When the C-N pair (C_O–N_O) in α-Al2O3 (charge +1, spin 1, about C1 symmetry, nucleus: Al with 5 O at 1.85 to 2.02 Å and 1 N at 2.05 Å, 2.71 Å from the atom with the most spin) is calculated with DFT-HSE06 (remark: the ground state is unsure; the isotropic part lacks core polarization), the ²⁷Al Fermi contact coupling A_iso is 25.2 MHz and the ²⁷Al dipolar hyperfine coupling b (A_∥ = a_iso + 2b) is 2.45 MHz.